{"compound": "MgLuNi4", "space_group": "F-43m", "method": "PBEsol", "mass density [g/cm3]": 8.976, "mean nearest-neighbor separation [Å]": 2.550, "lattice parameter a [Å]": 6.848, "average Lu-site bond length (16 nearest neighbors) [Å]": 2.872}
{"compound": "PdGa2F8", "space_group": "C2/m", "method": "rev-vdW-DF2", "mass density [g/cm3]": 4.938, "mean nearest-neighbor separation [Å]": 1.881, "lattice parameter a [Å]": 11.36, "β (conventional cell) [degrees]": 113.2, "average Ga-site bond length (4 nearest neighbors) [Å]": 1.915}
{"compound": "C3H12AlN", "space_group": "R3m", "method": "rVV10", "mass density [g/cm3]": 0.946, "mean nearest-neighbor separation [Å]": 1.241, "lattice parameter a [Å]": 9.101, "c [Å]": 6.540, "average Al-site bond length (3 nearest neighbors) [Å]": 1.607}
{"compound": "C8H8BrNSe2", "space_group": "P21", "method": "rVV10", "mass density [g/cm3]": 2.335, "mean nearest-neighbor separation [Å]": 1.263, "lattice parameter a [Å]": 3.988, "unit cell dimension b [Å]": 9.775, "c [Å]": 12.99, "β (conventional cell) [degrees]": 91.83}
{"compound": "ordered Y3Sc0.5Al0.5N4", "space_group": "P2/m", "method": "HSE06", "mass density [g/cm3]": 5.582, "mean nearest-neighbor separation [Å]": 2.346, "lattice parameter a [Å]": 5.835, "unit cell dimension b [Å]": 3.352, "c [Å]": 11.07, "β (conventional cell) [degrees]": 99.78}
{"compound": "CdSrSc4O8", "space_group": "P-31m", "method": "HSE06", "mass density [g/cm3]": 3.677, "mean nearest-neighbor separation [Å]": 2.060, "lattice parameter a [Å]": 5.748, "c [Å]": 8.017, "average Cd-site bond length (12 nearest neighbors) [Å]": 3.161}
{"compound": "Na2CdSnSe4", "space_group": "I-4", "method": "PBEsol", "mass density [g/cm3]": 4.087, "mean nearest-neighbor separation [Å]": 2.639, "lattice parameter a [Å]": 6.774, "c [Å]": 10.50, "average Cd-site bond length (4 nearest neighbors) [Å]": 2.629}
{"compound": "Si", "space_group": "Ia-3", "system": "[110] axis strained uniaxially by -1.5%", "experimental value": "Si (Si-III (gamma), cubic, Ia-3): density = 2.559 g/cm³ (metastable, after pressure release)", "method": "r²SCAN", "mass density [g/cm3]": 2.564, "mean nearest-neighbor separation [Å]": 2.316, "shortest bond length from Si to its first coordination sphere [Å]": 2.315, "maximum distance from Si to its first-shell neighbors [Å]": 2.392, "mean transverse normal strain [%]": 0.281}